Calculated properties

According to Stillinger-Weber (force field), Cd2HgSe2S (P3m1) has an elastic constant C44 of 25.77 GPa, a highest zone-centre vibration of the computed cell of 360.0 cm⁻¹, an energy of mixing from Cd2HgS3 and Cd2HgSe3 in the P3m1 structure of 9.414 meV/atom, a Poisson's ratio (Hill average) of 0.278, a longitudinal speed of sound in a polycrystal of 3.847 km/s and a transverse speed of sound in a polycrystal of 2.133 km/s. At the r2SCAN level, a Hf dopant on a Ta site (site 2 of 2) in Ta₃Nb₂C₅ (C2/m) (dopant: Hf, 11.1%) shows a density of states within about 0.4 eV of the Fermi level of 0.317 states/eV per atom. According to rev-vdW-DF2, a Fe dopant on a Ni site in PtNiTe₂ (R3m) (14.3% Fe doping, +1% biaxial strain in the (0001) plane) has a density of states within about 0.4 eV of the Fermi level of 0.577 states/eV per atom, a spin polarisation near the Fermi level of -8.87 %, a net spin moment of the cell of 2.445 μB and a largest spin moment on one atom of 2.342 μB. According to HSE06@PBE, a neutral W-on-Mo antisite defect in WMoSeTe₃ (P3m1) (cell size N_atoms = 24) has a calculated widest gap near the Fermi level of 1.124 eV and a calculated gap between filled and empty levels of 1.124 eV.